{"compound": "Zr2Co", "space_group": "I4/mmm, no. 139", "method": "GGA-PBEsol", "D(E) averaged from about 0.4 eV below to about 0.4 eV above EF [states/eV per atom]": 1.122, "spin polarization near the Fermi level [%]": -9.08, "largest local spin magnetic moment μ_spin [μ_B]": 0.515}
{"compound": "Cs5KSbAs", "space_group": "P-6m2, no. 187", "system": "periodic 1/1 multilayer", "method": "rSCAN", "remark": "doubtful: the gap is so narrow that the bands may be crossed or inverted", "calculated band gap [eV]": 0.06}
{"compound": "Sr2Ag2AsBi", "space_group": "P3m1, no. 156", "method": "GGA-PBEsol", "D(E) averaged from about 0.4 eV below to about 0.4 eV above EF [states/eV per atom]": 0.128}
{"compound": "D022 TaAl3", "method": "r²SCAN", "E_f [eV/atom]": -0.37, "lab value": "formation enthalpy = -26.1 kcal/mol (298 K)"}
{"compound": "AgBi", "space_group": "Pmma, no. 51", "method": "mBEEF", "remark": "doubtful", "n at 589 nm": 2.051}
{"compound": "ordered Sn0.5Ge0.5S2", "space_group": "I-4, no. 82", "system": "periodic 1/1 multilayer", "method": "MACE-MPA-0 (machine-learned potential)", "average volume per atom [Å³ per atom]": 27.3}
{"compound": "CuSiAsTe", "space_group": "R3m, no. 160", "method": "OFR2", "remark": "doubtful: it includes the strain energy of another functional's geometry", "E_f [eV/atom]": -0.01}
{"compound": "Ti2C", "space_group": "P-3m1, no. 164", "method": "optB88-vdW", "remark": "doubtful: it includes the strain energy of another functional's geometry", "E_f [eV/atom]": -0.69}
{"compound": "RbKCdO2", "space_group": "I4mm, no. 107", "method": "SevenNet-l3i5+D3(BJ) (machine-learned potential)", "E_f [eV/atom]": -1.14}
{"compound": "W2Rh4CuNi", "space_group": "P4/mmm, no. 123", "system": "periodic 1/1 multilayer", "method": "PET-OMat-S (machine-learned potential)", "bulk elastic modulus [GPa]": 259}
{"compound": "TaTiSi2", "space_group": "Pmc2_1, no. 26", "system": "periodic 2/2 multilayer", "method": "MS-B86bl", "D(E) averaged from about 0.4 eV below to about 0.4 eV above EF [states/eV per atom]": 0.491}
{"compound": "Fe2Pd3Au", "space_group": "Cmmm", "method": "PET-OMat-S (machine-learned potential)", "E_f [eV/atom]": -0.07}
{"compound": "IrSn2", "space_group": "Fm-3m, no. 225", "method": "mBEEF", "power reflection coefficient at 589 nm [%]": 48.82, "n at 589 nm": 2.261, "extinction coefficient κ (λ = 589 nm)": 2.653, "n at 193 nm": 1.488, "extinction coefficient κ (λ = 193 nm)": 2.821}
{"compound": "AlAs", "space_group": "P4_2/mnm, no. 136", "method": "EV93", "median optical excitation energy [eV]": 4.674}
{"compound": "Ti2Tc2NiPdAl2", "space_group": "P-4m2, no. 115", "system": "periodic 1/1 multilayer", "method": "mBEEF", "remark": "doubtful: it includes the strain energy of another functional's geometry", "E_f [eV/atom]": -0.73}
{"compound": "Hf2Zr2MnFe3", "space_group": "P4/mmm", "system": "4 + 4 superlattice", "method": "BEEF-vdW", "calculated band gap [eV]": 0.00}
{"compound": "Ga4TeSeS2", "space_group": "P3m1, no. 156", "system": "periodic 2/2 multilayer", "method": "r2SCAN+D3(BJ)", "hole effective mass (harmonic mean over directions) [mₑ]": 0.276}
{"compound": "Nb4Cr2IrRh", "space_group": "P4/mmm", "system": "1 + 1 superlattice", "method": "BLYP", "D(E) averaged from about 0.4 eV below to about 0.4 eV above EF [states/eV per atom]": 0.790}
{"compound": "Re2AlGaSi2", "space_group": "P4mm, no. 99", "system": "periodic 1/1 multilayer", "method": "PET-OMAD-S (machine-learned potential)", "bulk elastic modulus [GPa]": 202}
{"compound": "InNbO4", "space_group": "Cmcm, no. 63", "method": "LAK", "me* [mₑ]": 0.74}
{"compound": "Cr2Ru3Rh3Zn4", "space_group": "Pmmm", "system": "1 + 1 superlattice", "method": "SCAN+rVV10", "D(E) averaged from about 0.4 eV below to about 0.4 eV above EF [states/eV per atom]": 0.719, "spin polarization near the Fermi level [%]": 29.30, "largest local spin magnetic moment μ_spin [μ_B]": 2.041}
{"compound": "FePtCo2Mn4Pd4", "space_group": "P1, no. 1", "system": "periodic 4/4 multilayer", "method": "GGA-PBEsol", "remark": "doubtful", "average distance from Pd to its 12 nearest neighbors [Å]": 2.676}
{"compound": "Ag2SiSSe2", "space_group": "Cmc2_1, no. 36", "method": "LAK", "remark": "doubtful: it includes the strain energy of another functional's geometry", "E_f [eV/atom]": -0.39}
{"compound": "CoIr2PdSi2Ge2", "space_group": "P1, no. 1", "system": "periodic 2/2 multilayer", "method": "GGA-PBEsol", "D(E) averaged from about 0.4 eV below to about 0.4 eV above EF [states/eV per atom]": 0.306}